formula, symmetry, case, theory, remark, formation energy E_f [eV]
Al, Fm-3m, "neutral N interstitial, 27-atom cell, from the pure elements", PBE+D3(BJ), doubtful: it includes the strain energy of another functional's geometry, -1.13
PdPtTe₄, P2₁/c, "neutral argon at an interstitial site, 24 atoms per supercell, pure elements as reference", PBEsol, doubtful, 5.02
zinc telluride, I-4m2, "neutral antisite tellurium on the zinc sublattice, in-plane strain: -1% biaxial, plane: (001), cell size: 32 atoms, μ_Te at the Te-rich limit", PET-OMat-S (machine-learned potential), -, 1.62
N₂TaW, Pmm2, "neutral antisite tantalum on the tungsten sublattice, 32 atoms per supercell, pure elements as reference", PBEsol, -, -2.10
Al₂As₃Ga₄P₃, P3m1, "neutral antisite aluminum on the phosphorus sublattice (site 3 of 3), 36 atoms per supercell, pure elements as reference", LDA, doubtful, 3.12
C₂TaZr, R-3m, "neutral missing tantalum atom, 28 atoms per supercell, pure elements as reference", PBEsol, -, 6.89
WAl12, Im-3, "neutral B interstitial, 26-atom cell, Al-rich", PBEsol, doubtful: it includes the strain energy of another functional's geometry, 0.83
YRu2Si2, I4/mmm, "neutral Ru-on-Y antisite, 25-atom cell, from the pure elements", PBEsol, -, 4.62
Ag₅O₆Pb₂, P-31m, "neutral nitrogen at an interstitial site, 26 atoms per supercell, pure elements as reference", r2SCAN, -, 3.09
Mo2S3Se, P3m1, "neutral S-on-Mo antisite (next to 6 S), 24-atom cell, from the pure elements", PET-OMat-S (machine-learned potential), doubtful: it includes the strain energy of another functional's geometry, 6.40
Ge2STe, Pm, "neutral Ge-on-S antisite, 32-atom cell, from the pure elements", PBEsol, doubtful, 1.32
MoWS4, -, "neutral W vacancy in a sheet, 36-atom cell, from the pure elements", PBE, doubtful: it includes the strain energy of another functional's geometry, 7.05